DFT results

Formula	Space group	System	Functional	Remark	Result
rhombohedral Cs2K2ZnP2	R-3m	+0.75% (11-20) biaxial strain	r2SCAN	-	energy relative to the unstrained cell 0.422 meV/atom; mean in-plane stress, positive in tension 0.230 GPa
galena (lead sulphide)	Fm-3m	+1% (111) biaxial strain	WC	-	energy relative to the unstrained cell 1.333 meV/atom; mean in-plane stress, positive in tension 0.821 GPa
spinel cadmium indate	-	+1% [001] uniaxial strain, lateral dimensions fixed	PET-OMat-S (machine-learned potential)	-	energy relative to the unstrained cell 0.732 meV/atom; uniaxial stress, positive in tension 1.590 GPa
orthorhombic CaLaNiCu	Amm2	uniaxially strained by -3% along [001]	PET-OMAD-S (machine-learned potential)	doubtful: it relaxed to a cell whose proportions differ from the given one's by over 8%	energy relative to the unstrained cell 2.991 meV/atom; uniaxial stress, positive in tension -1.602 GPa
monoclinic HSbS2	C2/m	+2.4% (010) biaxial strain, out-of-plane dimension fixed	rVV10	-	energy relative to the unstrained cell 3.213 meV/atom; mean in-plane stress, positive in tension 0.897 GPa
triclinic RbCdSbBr3Cl3	P1	uniaxially strained by -0.8% along [100]	PET-OMat-S+D3(BJ) (machine-learned potential)	-	energy relative to the unstrained cell 0.101 meV/atom; uniaxial stress, positive in tension -0.122 GPa
open-framework silicon (Si24)	Cmcm	uniaxially strained by +1.6% along [010]	BEEF-vdW	-	energy relative to the unstrained cell 3.016 meV/atom; uniaxial stress, positive in tension 2.785 GPa
nine-layer rhombohedral barium ruthenate	-	uniaxially strained by -1.2% along [11-20]	r2SCAN+SOC	-	energy relative to the unstrained cell 0.959 meV/atom; uniaxial stress, positive in tension -1.812 GPa
cubic CdLa3O	Pm-3m	uniaxially strained by +2% along [110]	HSE06	-	energy relative to the unstrained cell 3.128 meV/atom; uniaxial stress, positive in tension 1.875 GPa
trigonal Ga5AlP4As2	P3m1	uniaxially strained by -1% along [11-20]	r2SCAN	-	energy relative to the unstrained cell 0.867 meV/atom; uniaxial stress, positive in tension -1.308 GPa
orthorhombic B2PAs	Pmc2_1	+1.2% (001) biaxial strain	r2SCAN	-	energy relative to the unstrained cell 4.830 meV/atom; mean in-plane stress, positive in tension 4.974 GPa
trigonal TiSi3C4	P3m1	+2.4% [0001] uniaxial strain, lateral dimensions fixed	PBEsol	-	energy relative to the unstrained cell 8.507 meV/atom; uniaxial stress, positive in tension 10.29 GPa
orthorhombic YScN2	Pmmn	+1.5% (001) biaxial strain, out-of-plane dimension fixed	PET-OMat-S+D3(BJ) (machine-learned potential)	-	energy relative to the unstrained cell 7.705 meV/atom; mean in-plane stress, positive in tension 6.218 GPa
monoclinic H4SnP2F2	C2/m	-3% (001) biaxial strain, out-of-plane dimension fixed	rVV10	-	energy relative to the unstrained cell 7.139 meV/atom; mean in-plane stress, positive in tension -2.865 GPa
orthorhombic Al2NP	Pmn2_1	+3% (001) biaxial strain, out-of-plane dimension fixed	r2SCAN	-	energy relative to the unstrained cell 26.24 meV/atom; mean in-plane stress, positive in tension 9.069 GPa
In5GaP5As	P3m1	-1% biaxial strain in the (11-20) plane	r2SCAN	-	energy relative to the unstrained cell 2.183 meV/atom; mean in-plane stress, positive in tension -1.394 GPa
trigonal Pt3Au2	P-3m1	+2% (11-20) biaxial strain	PET-OMAD-S (machine-learned potential)	-	energy relative to the unstrained cell 11.81 meV/atom; mean in-plane stress, positive in tension 6.134 GPa
monoclinic In2PbGeTe2	Cm	+1% (001) biaxial strain	r2SCAN+rVV10	-	energy relative to the unstrained cell 1.585 meV/atom; mean in-plane stress, positive in tension 0.729 GPa
rhombohedral ordered Sn0.125Si0.875	R3	+4.5% (0001) biaxial strain	LDA	-	energy relative to the unstrained cell 33.56 meV/atom; mean in-plane stress, positive in tension 5.827 GPa
monoclinic Zn2HgSe2Te	Cm	shear strain of +1.5% between the [100] and [010] directions	PBEsol	-	energy relative to the unstrained cell 0.334 meV/atom; shear stress 0.299 GPa
monoclinic Ca2InSbO6	C2/m	-0.8% (100) biaxial strain	r2SCAN	-	energy relative to the unstrained cell 1.621 meV/atom; mean in-plane stress, positive in tension -2.587 GPa
ZnSiN2	I-42d	+1% biaxial strain in the (001) plane, other dimensions held	PET-OMAD-S (machine-learned potential)	-	energy relative to the unstrained cell 2.795 meV/atom; mean in-plane stress, positive in tension 4.282 GPa
Zn2SiO4	I-42m	+1% uniaxial strain along [001], other dimensions held	LDA+U	-	energy relative to the unstrained cell 0.302 meV/atom; uniaxial stress, positive in tension 1.509 GPa
Hf2CrN3	Immm	-0.75% biaxial strain in the (001) plane	MACE-MPA-0 (machine-learned potential)	-	energy relative to the unstrained cell 1.450 meV/atom; mean in-plane stress, positive in tension -2.894 GPa
trigonal Pb2CdI6	P-31m	-0.75% (0001) biaxial strain	rVV10	-	energy relative to the unstrained cell 0.454 meV/atom; mean in-plane stress, positive in tension -0.239 GPa
Ba2ScSbO6	Fm-3m	+1.5% biaxial strain in the (001) plane	optB88-vdW	-	energy relative to the unstrained cell 5.492 meV/atom; mean in-plane stress, positive in tension 3.946 GPa
monoclinic selenium disulfide	C2	+1.5% [010] uniaxial strain, lateral dimensions fixed	BEEF-vdW	doubtful: it relaxed to a cell whose proportions differ from the given one's by over 8%	energy relative to the unstrained cell 0.050 meV/atom; uniaxial stress, positive in tension 0.092 GPa
anatase TiO2	I41/amd	+0.5% uniaxial strain along [110]	GFN1-xTB (tight binding)	-	energy relative to the unstrained cell 0.148 meV/atom; uniaxial stress, positive in tension 0.935 GPa
cubic barium disilicide	-	+1% (111) biaxial strain	PBEsol	-	energy relative to the unstrained cell 1.954 meV/atom; mean in-plane stress, positive in tension 1.287 GPa
ZrGeO4	I41/a	+1.5% biaxial strain in the (001) plane	rigid-ion Morse (force field)	-	energy relative to the unstrained cell 8.561 meV/atom; mean in-plane stress, positive in tension 8.424 GPa
NaBC	P63/mmc	+1.5% biaxial strain in the (0001) plane	PBEsol	-	energy relative to the unstrained cell 7.154 meV/atom; mean in-plane stress, positive in tension 7.960 GPa
trigonal AgCuF6	P312	shear strain of +3.6% between the [11-20] and [1-100] directions	PET-OMat-S (machine-learned potential)	-	energy relative to the unstrained cell 1.189 meV/atom; shear stress 0.828 GPa